Computed values

We ran HSE06 on r2SCAN geometries on an O atom (bonded to 1 Ga and 2 Zn; to 1 Ga and 3 Zn without the defect; 3.37 Å from the defect) at an O vacancy (charge +2; the missing O was bonded to 4 Zn; nearest metals Zn at 2.0 Å, Zn at 2.2 Å, Zn at 2.6 Å, Zn at 2.9 Å and Zn at 3.3 Å) in amorphous Ga-Zn oxide (Ga:Zn = 1:5) (remark: such values missed their lab check; a learned potential made the glass; the sign means little, as η is near 1) and found that its oxygen-17 quadrupolar coupling C_Q is -4.97 MHz. We ran r2SCAN on a pair made of Li incorporated on the Ga sublattice and Sc incorporated on the Ga sublattice in alpha-GaN (charge -2, Cs symmetry, local vibrational mode: the 8th highest of 9, in a phonon gap) and found that its fraction of the mode's kinetic energy localized on the defect's Li atom is 0.29, its KE(N)/KE(mode) for N at 2.01 Å from defect Li (higher ratio of 2 such atoms) is 0.23, its kinetic energy distribution (KED) fraction for the more weakly contributing of 2 N atoms located 2.01 Å from the defect Li is 0.12, its fraction of the mode's kinetic energy on a nearby Ga atom is 0.07 and its angle of the mode eigenvector to the crystallographic c axis at the defect's lithium atom is 85 °. When an O atom (bonded to 2 Ga and 1 Zn at 1.85 to 2.06 Å) in amorphous Ga-Zn oxide (Ga:Zn = 5:1) (defect-free, quenched sample 5) is calculated with r2SCAN (remark: such values missed their lab check; a learned potential made the glass), the oxygen-17 quadrupolar coupling C_Q is 5.97 MHz and the asymmetry ηQ of the quadrupole coupling tensor is 0.48. When Mo randomly substituted for Ta in Ta in Im-3m (3.0 for every 100 atomic sites of the perfect crystal) is calculated with PBEsol, the D_calc is 17.0 g/cc and the volume dilatation referred to a perfect lattice of as many sites (uncertain by no less than 0.5 percentage points) is -0.4 %. We ran PBEsol ΔSCF on HSE06 geometries on an Al atom (bonded to 4 O at 1.73 to 1.86 Å; 1.9 Å from the defect's centre; 0.2 Å into the amorphous InGa3Zn2O8 from the interface) at N on O's site with added H (charge +4; spin moment 2 μB; 0.4 Å into the amorphous InGa3Zn2O8 from the interface) in a stack of all-amorphous Al2O3-on-InGa3Zn2O8 stack (remark: atoms' shifts narrowly missed their lab check; one small model of the interface; includes a wider rearrangement of the stack; an unsure alignment; the frozen core made Al's shifts 12% off in test molecules; includes this model's interface dipole) and found that its initial-state part of ΔEB(Al 2p) w.r.t. the mean EB of interior sites in amorphous Al2O3 with the defect absent is 0.31 eV and its final-state shift ΔEFS(Al 2p) vs. the mean line inside a-Al2O3 without the defect is -0.12 eV. When W(NtBu)2(NMe2)2 adsorbed on bare AlN(10-10) (0.59 intact molecules per nm²) is calculated with rev-vdW-DF2//r2SCAN+rVV10 (remark: not checked against measurements; at best metastable, as a reacted form is lower in r2SCAN+rVV10), the binding energy to the surface (negative if bound) is -4.31 eV. We ran RPBE on Mo in place of Cu at a Σ5 symmetric tilt grain boundary in FCC Cu (boundary plane (310), tilt axis [001]) (GB area per Mo atom 0.20 nm², pulled perpendicular to the GB at 0 K with Poisson contraction suppressed, GBs spaced 12 Å apart in a 40-site bicrystal of minimum transverse size 3.6 Å) (remark: not checked against measurements) and found that its relative change in theoretical tensile strength from the clean GB is 30.4 %. We ran r2SCAN on InAlP2 (P-4m2) with O replacing 6.25% of the P atoms, i.e. 1.4×10²¹ O atoms per cm³ (ordered alloy, periodic array of neutral dopants, at the undoped r2SCAN lattice, site symmetry mm2) (remark: not checked against measurements) and found that its avg. NN bond length at the O atom is 2.359 angstrom, its shortest distance from O to an atom in its first coordination shell is 1.785 angstrom, its longest bond distance from O to its first coordination shell is 2.933 angstrom, its displacement of the O atom from its ideal lattice site is 0.70 angstrom, its M_tot per dopant is 0.99 Bohr magnetons and its ⟨dNN⟩ of the replaced atom in the pure host is 2.463 angstrom.